{"formula": "CaPd2Si2", "sg": "I4/mmm", "xc": "PBEsol", "density of states within about 0.2 eV of the Fermi level [states/eV per atom]": 0.514}
{"formula": "beta-Si3N4", "sg": "P63/m", "xc": "WC", "calculated smallest direct gap [eV]": 4.339, "experimental value": "Si3N4 (γ, spinel, Fd-3m): band gap 5.05 eV"}
{"formula": "As1 Ga3 Sb2", "sg": "I-4m2", "xc": "LDA", "formation energy [eV/atom]": -0.17}
{"formula": "LiCuClBr", "sg": "P3m1", "case": "(11-20) surface, 15.5 Å film", "xc": "PBEsol", "mean distance to the nearest neighbour [Å]": 2.312, "distance between the film's outermost nuclei [Å]": 14.20, "shortest distance between two atoms [Å]": 2.217}
{"formula": "ordered Hf0.5Ti0.5C", "sg": "P4/mmm", "case": "neutral point defect Ti_Hf, periodic cell with 32 atoms", "xc": "r2SCAN", "density of states within about 0.4 eV of the Fermi level [states/eV per atom]": 0.134}
{"formula": "(101) Cu2 Se2 Tl1 surface", "sg": "I4/mmm", "case": "film thickness 11.0 Å", "xc": "PBEsol", "density of states within about 0.2 eV of the Fermi level [states/eV per atom]": 0.448}
{"formula": "Ag1 K1 O3 Si1", "sg": "C2/c", "xc": "PBEsol+D3", "volume [Å³/atom]": 13.5}
{"formula": "(001) thorium monoantimonide surface", "sg": "Fm-3m", "case": "film thickness 12.6 Å", "xc": "r²SCAN+rVV10", "density of states within about 0.2 eV of the Fermi level [states/eV per atom]": 0.733}
{"formula": "(010) ordered Sc0.8In0.2N surface", "sg": "Immm", "case": "film thickness 9.0 Å", "xc": "PBEsol", "electron affinity [eV]": 3.26}
{"formula": "(0001) Mn3 Sn1 surface", "sg": "P63/mmc", "case": "film thickness 4.2 Å", "xc": "PBE", "work function [eV]": 4.10}
{"formula": "S5 Se2 Sn4 Te1", "sg": "Cm", "case": "neutral point defect V_S (site 3 of 4), vs. pure elements, 24 atoms/cell", "xc": "PET-OMat-S (machine-learned potential)", "formation energy [eV]": 1.05}
{"formula": "stishovite (SiO2)", "sg": "P42/mnm", "case": "(110) surface, 8.9 Å film", "xc": "PBE", "ionization energy [eV]": 7.70, "experimental value": "SiO2 (amorphous): ionisation energy 9.4 eV"}
{"formula": "(101) Pb2 Rh1 surface", "sg": "I4/mcm", "case": "film thickness 11.0 Å", "xc": "r²SCAN+rVV10", "density of states within about 0.2 eV of the Fermi level [states/eV per atom]": 0.590}
{"formula": "wurtzite silicon carbide", "case": "point defect Cl_C, 1 of 18 replaced", "xc": "GFN1-xTB (tight binding)", "calculated widest gap near the Fermi level [eV]": 1.769, "calculated gap between filled and empty levels [eV]": 0.000, "experimental value": "undoped SiC (2H, P63mc): band gap 3.2 eV"}
{"formula": "(001) ε-FeSi-type nickel monosilicide surface", "case": "film thickness 6.8 Å", "xc": "LDA", "density of states within about 0.2 eV of the Fermi level [states/eV per atom]": 0.362}
{"formula": "TaVC2", "sg": "Pmm2", "xc": "PBE", "lattice constant a [Å]": 2.795, "lattice constant b [Å]": 2.971, "lattice constant c [Å]": 5.094, "density [g/cm³]": 10.05, "mean distance to the nearest neighbour [Å]": 2.182, "mean distance from C to its 6 nearest neighbours [Å]": 2.206}
{"formula": "(10-10) indium nitride surface", "case": "film thickness 12.4 Å", "xc": "PBE", "mean distance to the nearest neighbour [Å]": 2.133, "distance between the film's outermost nuclei [Å]": 10.35, "shortest distance between two atoms [Å]": 2.060}
{"formula": "BAlN2", "sg": "Pmn21", "case": "(010) surface, 15.1 Å film", "xc": "LDA", "electron affinity [eV]": 4.72}
{"formula": "Ag2 In1", "sg": "R3m", "xc": "revPBE+D3(BJ)", "density of states within about 0.2 eV of the Fermi level [states/eV per atom]": 0.298, "mean Fermi velocity [10⁵ m/s]": 10.63}
{"formula": "Ge1 O16 Si6 Sn1", "sg": "C2", "xc": "RPBE", "hole mass (harmonic mean over directions) [m_e]": 3.284, "energy of mixing from GeSi3O8 and SnSi3O8 in the C2 structure [meV/atom]": 1.712}
{"formula": "Ca1 Ga2 P2", "sg": "P63/mmc", "case": "neutral point defect V_P, periodic cell with 30 atoms", "xc": "PBE", "mean outward shift of the defect site's first shell of neighbours [Å]": -0.244, "largest shift of a host atom [Å]": 0.244}
{"formula": "Mo1 Se1 Te1", "sg": "Cm", "case": "two-dimensional structure, 2 layers thick", "xc": "HSE06", "calculated smallest direct gap [eV]": 1.391}
{"formula": "InAl4P5", "sg": "R3m", "case": "(11-20) surface, 7.8 Å film", "xc": "PBEsol", "electron affinity [eV]": 4.37}
{"formula": "C1 Mo1 N1 Ti1", "sg": "P3m1", "case": "vanadium dopant on a Mo site, 1 of 9 replaced", "xc": "r2SCAN", "remark": "doubtful: the cells may differ in a second way, such as a distortion that only some of them made, so their differences needn't come from the stated change", "density of states within about 0.4 eV of the Fermi level [states/eV per atom]": 0.580}